Q: What does HSE06@PBE give for the CaCdF4(100) surface in #12 (6.2 Å film)?
A: The ionization energy is 9.69 eV.

Q: What does GFN1-xTB (tight binding) give for an indium substitutional on niobium in MoNbS2Se2 in #187 (1 in 4) (remark: doubtful: it relaxed to a cell whose proportions differ from the given one's by over 8%)?
A: The near-Fermi-level density of states (DOS, window half-width ≈ 0.4 eV) is 0.588 states/eV per atom.

Task: estimate the PBE+D3(BJ) result for an atomically thin sheet of Sb2SeTe2 in #160 (2 layers) (remark: doubtful).
Answer: EA 4.88 eV

Task: estimate the MACE-MPA-0 (machine-learned potential) result for ScGaN2 in P4/mmm.
Answer: Γ-point frequency of the computational cell's topmost phonon branch 564.3 cm⁻¹